Simulation summary

Q: What does HISS give for Sr2Mn2OTe2F2 (space group No. 139) (remark: doubtful)?
A: The m_h* (harmonic average over directions) is 0.605 m₀.